At the DFT-r2SCAN level, Cs2Cu2TeS (Pmmn, no. 59) shows a magnetization M of 0.00 μB per atom.